Computed values

A15 Cr3Ru (space group Pm-3n) by PBEsol => shear elastic modulus 113 GPa, Young's modulus E 301 GPa
CsVN2 (space group Fd-3m), neutral N vacancy by r2SCAN => vacancy-induced Δμ_tot 0.00 μ_B
ordered Mg0.5Hg0.5Se (space group I-42d), put: acceptor, on: anion, density: 20, kelvin: 700, level: hse06-edges by py-sc-fermi, on r2SCAN's energies with HSE06's band edges => log₁₀ of the hole density p (cm⁻³) at 700 K 13.1, Fermi level position above the valence band edge at 700 K 1.00 eV
BaAl2Si2 (space group Pnma), (001) facet by r2SCAN => surface energy 0.82 J m⁻²
CaSn(BO3)2 (space group R-3) by r2SCAN => depth of the electron polaron state below the conduction band minimum 2.30 eV, self-trapping energy E_ST for electrons 0.68 eV, self-trapping energy E_ST of an electron polaron on a metal or metalloid atom 0.68 eV
Be8Sn7GeAs16 (space group I-4) by r2SCANh => mass density 5.18 g/cc, energy relative to competing phases 5 meV/atom
Sr2CoO4 (space group I4/mmm) by r2SCAN => ΔE_f -2.29 eV/atom
MnP-type palladium monogermanide (space group Pnma), Ne interstitial defect by r2SCAN (remark: with the framework broken) => interstitial neon binding energy -4.32 eV